Relaxed structures from a DFT study of amorphous Ti60W15N25; melt-quenched

They can include metastable forms, forms that only their symmetry keeps from distorting, and reference structures, such as a clean host or a free molecule. Many lattices were held, and may come from another functional. Learned potentials proposed many of the starting structures, and made any amorphous part.

A cell of the glass (35 N, 84 Ti and 21 W atoms), relaxed in PBEsol with its volume free:
140
Lattice="12.3354 0 0 0 12.3354 0 0 0 12.3354" pbc="T T T"
Ti 10.419 6.395 0.142
N 5.517 9.754 0.267
Ti 8.042 10.234 0.503
W 8.094 7.321 0.623
W 3.004 5.506 0.664
N 2.295 9.174 0.65
Ti 0.912 10.689 0.943
Ti 2.116 2.676 1.02
Ti 10.615 8.896 0.971
Ti 0.215 4.731 1.093
W 10.356 2.67 1.218
W 5.095 3.816 1.221
Ti 3.823 10.551 1.166
N 4.313 7.084 1.264
Ti 4.925 1.287 1.587
N 0.047 2.722 1.556
N 1.379 6.495 1.645
Ti 5.865 8.393 1.703
N 9.752 10.522 1.656
Ti 7.581 2.269 1.964
Ti 9.444 0.131 2.054
W 7.179 5.227 2.078
Ti 2.638 8.102 2.335
W 9.716 4.782 2.359
Ti 2.668 0.12 2.494
Ti 6.567 11.467 2.505
Ti 11.96 7.003 2.587
Ti 12.299 1.002 2.712
Ti 4.696 5.887 2.868
W 9.192 7.17 2.98
Ti 11.348 10.525 3.041
N 1.819 1.777 3.118
Ti 8.444 9.557 3.136
N 6.322 1.277 3.161
Ti 3.275 3.1 3.204
Ti 1.918 5.53 3.337
N 6.339 9.541 3.406
N 10.732 0.082 3.643
Ti 12.093 3.724 3.578
N 6.35 5.376 3.985
Ti 4.313 9.812 3.951
Ti 9.979 2.01 4.094
Ti 5.779 3.268 4.07
W 6.449 7.547 4.144
Ti 4.888 0.338 4.196
N 0.217 5.918 4.199
N 10.129 4.213 4.258
N 2.555 8.782 4.413
Ti 1.622 10.529 4.442
N 3.187 11.731 4.382
Ti 9.184 11.588 4.625
Ti 8.185 5.005 4.684
Ti 10.715 6.129 4.846
Ti 7.321 0.956 4.947
W 3.502 7.04 4.903
Ti 0.737 7.912 4.907
Ti 2.07 1.013 4.98
N 12.153 9.947 4.969
Ti 10.456 9.004 5.187
N 8.585 9.771 5.26
Ti 6.64 10.385 5.295
Ti 11.659 11.993 5.435
N 8.678 2.271 5.702
Ti 3.255 3.934 5.781
Ti 0.862 5.188 5.938
Ti 5.679 5.549 5.9
Ti 8.217 7.839 5.941
N 5.255 3.585 6.023
N 5.772 12.145 6.015
Ti 10.04 3.736 6.191
Ti 0.054 2.284 6.333
Ti 3.769 11.502 6.363
Ti 5.039 1.608 6.592
W 5.406 8.346 6.586
Ti 2.858 9.111 6.551
Ti 7.213 3.102 6.766
N 1.423 3.586 7.032
Ti 9.633 1.112 7.135
Ti 0.103 9.864 7.07
Ti 8.855 10.585 7.132
W 3.407 6.667 7.408
Ti 10.346 6.013 7.501
W 0.617 7.106 7.542
W 1.027 12.256 7.469
W 7.637 5.515 7.631
Ti 2.481 1.954 7.687
N 10.879 2.668 7.66
Ti 6.152 11.341 7.941
Ti 4.82 3.944 8.031
N 8.759 7.174 7.964
Ti 10.279 8.494 8.194
N 6.12 2.342 8.309
Ti 12.106 4.21 8.349
N 8.366 12.16 8.283
Ti 2.307 4.639 8.517
Ti 7.464 8.652 8.522
N 12.204 8.592 8.794
Ti 9.4 3.582 8.88
Ti 1.85 8.969 9.027
Ti 3.126 11.652 9.019
Ti 5.604 6.356 9.093
Ti 4.576 9.031 9.143
N 9.169 9.819 9.125
Ti 7.606 1.36 9.211
Ti 11.668 1.678 9.206
N 3.429 2.989 9.184
Ti 10.339 11.616 9.284
N 10.542 5.204 9.359
Ti 4.804 1.491 9.57
N 6.225 10.056 9.63
W 6.809 3.974 9.756
Ti 8.752 6.204 10.026
Ti 11.746 6.759 9.977
Ti 7.877 11.087 10.077
Ti 3.112 6.637 10.22
Ti 1.988 2.076 10.322
W 0.68 11.913 10.309
N 6.422 0.484 10.583
N 4.959 7.464 10.613
Ti 11.995 9.516 10.571
N 11.148 0.492 10.772
W 3.999 3.992 10.907
Ti 9.396 8.772 10.904
Ti 1.369 4.64 11.044
Ti 10.884 4.16 11.055
Ti 6.524 8.618 11.119
W 2.382 10.153 11.12
Ti 9.588 1.749 11.168
Ti 5.298 11.239 11.197
N 11.305 8.027 11.602
Ti 6.069 2.287 11.706
N 12.138 5.637 11.686
W 2.877 0.263 11.967
Ti 12.315 1.517 12.144
W 8.218 4.196 12.102
Ti 5.664 6.029 12.057
Ti 3.937 8.307 12.094
Ti 10.588 11.45 12.183
W 7.703 0.377 12.263
Ti 0.945 7.513 12.306

A cell of the glass (35 N, 84 Ti and 21 W atoms), relaxed in PBEsol with its volume free:
140
Lattice="12.3389 0 0 0 12.3389 0 0 0 12.3389" pbc="T T T"
Ti 9.974 8.728 0.148
N 10.964 6.953 0.163
Ti 12.246 5.409 0.519
Ti 9.439 11.546 0.465
Ti 10.333 3.49 0.563
N 3.596 3.701 0.637
Ti 7.166 5.96 0.626
W 2.409 6.881 0.558
Ti 6.896 10.307 0.598
N 10.693 1.136 0.747
Ti 4.236 11.122 0.709
N 11.203 10.588 0.763
Ti 3.013 1.774 0.967
Ti 0.649 9.613 1.035
Ti 5.92 0.883 1.159
Ti 5.178 8.05 1.185
N 2.535 10.295 1.217
N 1.22 0.922 1.533
N 8.689 10.069 1.577
N 7.144 2.376 1.825
Ti 5.448 3.648 1.772
Ti 8.99 1.438 1.943
Ti 10.08 6.281 1.91
Ti 11.87 12.218 1.94
N 4.096 0.411 2.035
W 2.461 4.39 2.193
Ti 8.068 8.266 2.193
Ti 8.098 4.087 2.443
N 8.122 6.14 2.39
Ti 1.014 7.129 2.526
Ti 2.355 11.875 2.526
N 11.919 8.496 2.565
Ti 10.492 9.873 2.626
Ti 3.128 9.098 2.882
Ti 3.786 6.354 2.976
Ti 1.123 2.274 3.12
Ti 10.548 3.647 3.286
Ti 8.071 11.218 3.324
Ti 6.36 6.59 3.4
Ti 5.178 11.609 3.362
W 5.803 9.075 3.54
Ti 4.104 1.968 3.723
Ti 6.844 1.613 3.751
N 2.064 5.695 3.786
N 11.593 11.146 3.768
Ti 0.186 5.043 3.857
N 10.582 5.65 3.854
Ti 0.706 9.663 3.889
N 8.666 0.855 3.96
Ti 10.591 0.553 4.129
Ti 11.123 7.574 4.319
Ti 8.613 6.024 4.398
Ti 6.215 4.109 4.602
W 8.565 8.808 4.69
N 2.509 9.184 4.874
Ti 0.663 12.142 4.86
Ti 9.073 2.717 5.036
Ti 1.702 7.278 5.038
W 3.259 11.108 5.075
N 5.77 2.337 5.316
Ti 2.441 4.288 5.308
N 6.75 5.889 5.316
W 12.144 2.649 5.364
N 8.478 10.649 5.366
N 0.02 8.627 5.496
Ti 10.851 10.264 5.517
W 2.483 1.52 5.574
Ti 4.727 5.986 5.709
Ti 10.381 5.051 5.843
Ti 6.338 10.489 5.755
Ti 4.123 8.575 5.946
Ti 8.443 0.145 5.957
Ti 5.257 0.584 6.046
Ti 6.794 7.683 6.234
Ti 1.402 9.721 6.615
N 0.004 11.233 6.604
W 11.067 0.52 6.691
Ti 4.644 3.312 6.688
W 9.428 7.506 6.748
W 7.354 2.453 6.84
W 0.278 4.956 6.936
N 9.012 3.844 7.123
Ti 7.418 5.112 7.156
Ti 11.969 7.557 7.156
N 3.777 5.082 7.25
Ti 8.605 9.994 7.407
Ti 1.458 0.014 7.526
Ti 2.364 6.519 7.511
Ti 10.641 2.879 7.647
W 1.105 2.664 7.795
Ti 4.098 11.004 7.764
W 3.745 1.306 8.102
W 5.041 6.642 8.287
W 6.087 9.234 8.27
Ti 11.34 10.655 8.295
W 6.612 12.006 8.329
Ti 10.092 5.597 8.473
Ti 9.206 0.392 8.797
W 3.515 8.817 8.811
W 6.165 2.22 9.041
Ti 7.818 7.252 8.991
Ti 3.613 4.217 9.129
Ti 0.972 8.973 9.331
W 11.98 0.941 9.365
N 10.226 2.097 9.431
Ti 8.628 3.346 9.396
N 8.283 5.321 9.359
Ti 0.461 5.718 9.478
Ti 10.311 8.381 9.504
N 4.126 2.291 9.832
W 8.466 10.252 10.131
Ti 2.071 11.333 10.092
Ti 2.158 1.77 10.227
Ti 6.502 4.998 10.227
N 4.64 5.82 10.168
Ti 11.547 3.495 10.258
Ti 2.801 6.741 10.286
Ti 5.455 10.421 10.452
Ti 4.608 0.463 10.706
Ti 5.333 7.731 10.798
N 9.316 11.979 10.804
N 0.763 0.271 10.887
Ti 7.315 0.341 10.974
Ti 11.666 10.909 11.102
Ti 9.539 5.983 11.17
Ti 9.895 1.435 11.281
N 0.978 9.76 11.253
N 1.176 6.026 11.398
W 7.779 8.117 11.446
Ti 4.792 2.929 11.521
Ti 0.125 7.776 11.451
Ti 2.899 9.224 11.742
Ti 1.927 4.122 11.761
N 5.84 11.837 12.004
N 12.29 3.567 12.14
N 4.986 9.379 12.109
Ti 7.555 2.976 12.223
N 6.128 4.384 12.2
Ti 4.439 5.475 12.214
Ti 0.201 1.608 12.266

A cell of the glass (35 N, 84 Ti and 21 W atoms), relaxed in PBEsol with its volume free:
140
Lattice="12.2956 0 0 0 12.2956 0 0 0 12.2956" pbc="T T T"
W 12.073 7.048 0.085
Ti 6.854 10.898 0.189
Ti 10.021 8.837 0.277
Ti 3.697 10.393 0.447
N 7.682 4.545 0.511
Ti 2.031 5.461 0.521
N 9.613 1.551 0.599
N 5.462 9.408 0.619
Ti 7.075 8.158 0.678
W 0.811 2.795 0.754
Ti 9.02 6.153 0.944
Ti 10.254 11.855 0.889
Ti 6.105 3.017 1.018
Ti 4.31 7.679 0.99
N 11.856 8.67 1.291
N 1.654 11.19 1.296
W 11.219 4.77 1.43
Ti 6.301 5.749 1.48
Ti 7.966 0.947 1.791
Ti 1.5 8 1.889
W 5.162 0.543 2.01
Ti 0.476 0.43 2.077
Ti 10.622 2.164 2.226
N 6.868 11.514 2.155
Ti 3.974 4.51 2.282
W 2.998 2.007 2.383
Ti 8.205 4.174 2.638
Ti 5.586 10.012 2.598
Ti 8.48 9.958 2.646
Ti 12.127 10.142 2.592
N 6.003 4.2 2.696
N 9.739 5.699 2.733
Ti 10.785 7.575 2.746
Ti 2.896 11.601 2.827
Ti 0.719 5.62 3.202
Ti 0.587 2.987 3.306
W 10.056 11.852 3.306
Ti 8.075 6.897 3.394
W 5.481 7.478 3.407
Ti 6.198 2.542 3.724
Ti 3.232 9.051 3.858
N 9.146 8.478 4.048
Ti 2.873 6.573 4.072
Ti 8.916 1.937 4.245
Ti 10.492 4.577 4.228
Ti 6.951 12.012 4.188
N 10.963 2.642 4.442
Ti 5.422 5.217 4.445
W 0.401 8.096 4.533
N 5.274 9.147 4.514
W 2.768 3.881 4.707
W 1.818 1.213 4.849
Ti 1.066 10.769 4.78
Ti 11.584 0.791 4.853
Ti 4.303 1.376 4.868
W 10.419 9.774 4.911
Ti 7.303 9.127 5.134
Ti 4.558 10.795 5.403
Ti 9.884 7.133 5.474
W 8.166 4.18 5.555
N 5.699 0.136 5.779
Ti 0.141 3.334 5.794
Ti 7.088 6.356 6.02
W 9.227 11.911 5.973
Ti 7.048 1.631 6.196
Ti 4.755 7.891 6.169
W 2.188 8.782 6.245
Ti 0.659 6.133 6.267
N 1.74 4.223 6.447
N 5.17 5.874 6.452
Ti 9.888 2.386 6.677
Ti 5.321 3.729 6.688
W 2.327 11.839 6.734
N 10.859 0.547 6.855
Ti 3.223 5.479 6.939
Ti 11.801 11.023 7.009
Ti 6.769 11.179 7.036
W 11.419 8.18 7.154
Ti 10.477 5.124 7.357
Ti 4.769 0.673 7.513
Ti 2.73 2.673 7.469
N 11.409 3.25 7.519
Ti 0.166 1.362 7.796
Ti 9.441 9.748 7.841
N 6.136 2.348 7.869
N 8.444 11.721 7.903
Ti 8.608 6.975 8.042
W 3.951 10.011 7.962
Ti 7.773 3.764 8.241
Ti 6.579 8.788 8.215
Ti 0.647 4.248 8.274
N 4.029 4.251 8.269
N 1.733 5.999 8.257
N 0.987 11.807 8.251
N 4.733 8.071 8.369
N 8.923 2.124 8.518
Ti 5.484 6.074 8.499
Ti 1.249 9.785 8.541
Ti 2.864 7.564 8.743
Ti 9.995 0.46 8.785
Ti 7.215 1.104 8.979
N 10.139 7.916 8.972
Ti 0.19 6.74 9.198
N 11.344 5.107 9.295
Ti 2.746 0.246 9.351
Ti 4.913 2.936 9.41
N 7.017 7.129 9.39
Ti 10.391 3.247 9.465
N 11.709 1.47 9.678
Ti 7.897 10.995 9.658
Ti 2.733 4.874 9.797
Ti 5.274 11.078 9.91
Ti 11.42 8.956 10.104
Ti 0.186 11.887 10.092
W 1.247 2.385 10.23
N 8.736 4.502 10.197
Ti 8.428 8.522 10.223
N 6.629 9.574 10.263
Ti 10.032 6.171 10.459
Ti 5.231 8.187 10.534
W 2.683 10.003 10.509
N 6.758 12.238 10.736
Ti 7.156 3.39 10.846
W 10.133 10.911 10.882
Ti 7.4 6.004 11.005
Ti 12.278 4.658 11.109
N 3.746 11.8 11.109
Ti 8.437 0.839 11.419
W 2.194 7.642 11.41
N 5.279 3.011 11.455
N 1.815 3.934 11.485
Ti 5.235 0.9 11.567
Ti 11.243 1.59 11.648
Ti 4.751 5.162 11.583
N 8.696 7.428 11.79
Ti 2.217 0.357 12.133
Ti 3.405 2.912 12.117
N 5.768 6.828 12.071
Ti 9.334 3.521 12.245
Ti 0.56 10.101 12.287
